DFT results

Compound; Space group; System; Method; Theoretical electronic band gap [eV]
ScKSe2; R3m; -; DFT-PBEsol; 1.33
Au2Yb(1 1 0) surface; I4/mmm; 5.2 Å thick; DFT-PBEsol; 0.00
Au4RhSc5(1 1 0) surface; P4/mmm; 4.7 Å thick; HSE12s; 0.00
LaRu; P63/mmc; (11-20) surface, 7.3 Å film; DFT-r2SCAN; 0.00
SrCu; -; (11-20) film, about 8 Å thick, with Ag for the outermost Cu; DFT-HSE06; 0.00
AgNiLaSi2(1 0 0) surface; P4/nmm; 6.3 Å thick; r2SCAN+rVV10; 0.00
CoSn2 (cobalt distannide); I4/mcm; (1 0 1) surface plane, 8.2 Å thick; vdW-DF-C09; 0.00
ordered Sc0.25Ga0.5Al0.25N; Ama2; -; DFT-PBEsol; 2.91
KMgCuSe2; P2/c; -; DFT-r2SCAN; 2.56
In4PtMg(1 0 0) surface; I4/mcm; 10.3 Å thick; DFT-PBEsol; 0.00
Ni8N; Fm-3m; (111) surface, 4.1 Å film; HISS; 0.00
TlCaBr3; P21/m; sheet, number of layers: 2; DFT-HSE06; 4.71